We ran DFT (r2SCAN) on Yb7As3 (P6_3mc) and found that its V/N is 27.2 Å³/atom.

When PtLaSb (F-43m) is calculated with r2SCAN+rVV10, the density ρ is 9.59 g/cc, the formation energy ΔEcp relative to the most competing phases is 55 meV per atom and the cohesive energy is 5.65 eV/atom.

We ran DFT (r2SCAN) on Rb4TeBr2 (I4/mmm) and found that its calculated band gap is 2.32 eV.

We ran r2SCAN+U on NiPoF6 (R-3) and found that its enthalpy of formation is -2.30 eV/atom.

We ran hybrid DFT (HSE06) on HgRbAs (P6_3/mmc) and found that its calculated band gap is 0.00 eV.

When Sillén-type BiBaO2Br (Cmcm) is calculated with vdW-DF3-opt2, the total magnetic moment per atom is 0.00 μB/atom.

When HfGeF8 (C2/c) is calculated with DFT (r2SCAN), the density ρ is 4.88 g/cc, the formation energy ΔEcp relative to the most competing phases is 28 meV per atom and the cohesive energy is 5.00 eV/atom.

We ran DFT (r2SCAN) on Ba2AgAsO6 (I4/m) and found that its enthalpy of formation is -1.79 eV/atom.

We ran DFT (r2SCAN) on Sn6Ir7Dy4 (Im-3m) (remark: 4f moments left out) and found that its total magnetic moment per atom is 0.00 μB/atom.

When AuPdRbCl4 (P2_1/m) is calculated with r2SCAN+rVV10, the V/N is 28.6 Å³/atom.

When Ti2ThH6 (R3) is calculated with DFT (PBEsol), the V/N is 8.8 Å³/atom.

We ran r2SCAN linear response, mean field on La2FeAlO6 (P21/c) (transition: Néel) and found that its Néel temperature in the mean-field approximation (linear response) is 700 K.

We ran hybrid DFT (HSE06) on SiBN2H (P21) and found that its calculated smallest valence-to-conduction band separation at the same k-point is 5.84 eV.

We ran DFT (r2SCAN) on U5Si3O (P63/mcm) and found that its density ρ is 11.87 g/cc, its cohesive energy is 5.76 eV/atom and its density of states at the Fermi level is 0.96 per eV per atom.

When V3NiS6 (C2/c) is calculated with DFT (r2SCAN), the V/N is 16.7 Å³/atom.

We ran DFT (PBE) on MoUB4 (Cmmm) and found that its V/N is 10.4 Å³/atom.

We ran HSE06+D3 on BaS2 (P6_3/mmc) and found that its calculated smallest valence-to-conduction band separation at the same k-point is 3.17 eV, its density ρ is 3.41 g/cc and its formation energy ΔEcp relative to the most competing phases is 205 meV per atom. Experimentally, BaS2 (YbS2 type, C2/c) has a density of 3.84 g/cm³ (single crystal, X-ray density, X-ray diffraction).

We ran DFT (r2SCAN) on KBaLuB2O6 (R3m) and found that its calculated band gap is 4.88 eV.

We ran r2SCAN+U on Ca3Mn2Ge3O12 (I41/a) and found that its total magnetic moment per atom is 0.00 μB/atom.

When Li5HF6 (C2) is calculated with hybrid DFT (HSE06), the enthalpy of formation is -2.78 eV/atom.

When ReCsBr2Cl2 (C2/c) is calculated with r2SCAN+rVV10, the V/N is 30.5 Å³/atom.

We ran DFT (r2SCAN) on ordered LuSn1.5Ge0.5 (P2_1/m) and found that its enthalpy of formation is -0.53 eV/atom.

We ran DFT (r2SCAN) on GdLaI5Br (P1) and found that its enthalpy of formation is -1.76 eV/atom.

When CdRbCl3 (P4/mmm) is calculated with DD-r2SCANH with spin-orbit coupling, the smallest vertical gap relative to the band gap Eg, both from DD-r2SCANH is 0.55 eV.